{"compound": "Ga2InMg", "space_group": "P4/mmm, tetragonal", "method": "r²SCAN", "CIE L*": 94, "a* value": 2, "CIE 1976 b* coordinate": -1, "chroma (C*ab)": 2}